Simulation summary

compound  symmetry  functional  remark  magnetization M [Bohr magnetons per atom]
ordered TlTa0.5Nb0.5O3  Imma, #74  HSE06  -  0.00
yttrium iridate  Fd-3m, #227  r²SCAN  -  0.18
GaAl4P5  Cm  HSE06  -  0.00
YMg3Zr4  P4mm, #99  r²SCAN  the magnetic order is undecided  0.22
AgInGaAsS2  Imm2, #44  HSE06  -  0.00
silver titanate  Cmcm, #63  r2SCAN+U  -  0.00
Sb2O3  Pccn  r2SCAN+rVV10  -  0.00
La4PtGa12  Im-3m  r²SCAN  -  0.00
KFe2Al3Te2  P2/c, #13  r²SCAN  -  0.00
BaCu2SnTe4  Ama2, #40  r2SCAN+rVV10  -  0.00
Hf2HgC  P6_3/mmc, #194  PBEsol  -  0.00
CoBe6B2  P-62m, #189  r²SCAN  the magnetic order is undecided  0.00